Simulation summary

| Compound | Case | Method | Remark | Base-10 logarithm of the uptake rate on Mo(110) relative to SiO<sub>2</sub> at 150 °C | Base-10 logarithm of the uptake rate on Mo(110) relative to SiO<sub>2</sub> at 250 °C | Base-10 logarithm of the uptake rate on Mo(110) relative to SiO<sub>2</sub> at 350 °C |
|---|---|---|---|---|---|---|
| bare Mo(110) vs. a-SiO<sub>2</sub> (4.1 OH/nm²) | initial uptake of Mo(CO)6 after the inhibitor 1,3-dimethylimidazol-2-ylidene (100 Pa; a full layer wherever it stays), precursor at 10 Pa | transition-state theory on r2SCAN+rVV10 (no better than guessing on published processes) | this method missed its lab check on sticking probabilities; first steps on ideal surfaces, not a film's selectivity; one patch of a glass that a learned potential made; the slab has a lower form; this approach missed its lab check on selectivity; uptake on Mo(110) may be too high; uptake on SiO2 may be too high | -8.1 | -7.2 | -7.0 |